- Zr2SiGeTe8 (No. 47): PBEsol theoretical energy gap 0.00 eV
- Si4CGe3 (No. 38), uniaxial strain ε = -1.5% along [100]: vdW-DF-cx theoretical energy gap 0.00 eV
- wurtzite InN (P63mc), +1.6% uniaxial strain along [0001]: PBEsol theoretical energy gap 0.00 eV [measured: unstrained InN (wurtzite, P63mc): band gap 0.7 eV (298 K, approximate)]
- Mo2S3Te (No. 44), biaxial ε∥ = +0.75%, (010) plane: PBE+D3(BJ) theoretical energy gap 0.46 eV